Mn3ZnSr8Ge8O4S24 (space group I-4) by r2SCAN → incompressibility 47 GPa
Cr4AlAgSe8 (space group F-43m) by r2SCAN → incompressibility 76 GPa